First-principles data

crystal, space group, system, functional, remark, result
zinc-blende aluminium antimonide, -, "substitutional La impurity at the Al site, 1×10²⁰ cm⁻³ neutral defects, lanthanum relaxed off-site into a vacancy–interstitial-like configuration", PBEsol (partly with r2SCAN force constants) + T-matrix and Boltzmann transport, the same calculation in r2SCAN missed its lab check, average rate of phonon scattering by defects at 0.5 THz from bond-stiffness changes alone 0.35 ns⁻¹; average rate of phonon scattering by defects at 1 THz from bond-stiffness changes alone 13 ns⁻¹; average rate of phonon scattering by defects at 1.5 THz from bond-stiffness changes alone 110 ns⁻¹; average rate of phonon scattering by defects at 2 THz from bond-stiffness changes alone 97 ns⁻¹; average rate of phonon scattering by defects at 3 THz from bond-stiffness changes alone 49 ns⁻¹
ZnInGaO4, R3m, "Hf on Ga's site, ordered model, charge +1, no free-carrier scattering, 1e20 defects/cm³", r2SCAN + T-matrix and Boltzmann transport, "this method missed its lab check on dopants that give free carriers; the defect's scattering is probably a little low; the real, disordered material conducts heat much less well", average rate of phonon scattering by defects at 4 THz from bond-stiffness changes alone 21 ns⁻¹